Simulation summary

Calculations on cubic Sc4N3 [Pm-3m] with LAK yield a density of electronic states g(E) within roughly 0.2 eV on either side of the Fermi level of 0.535 states/eV per atom.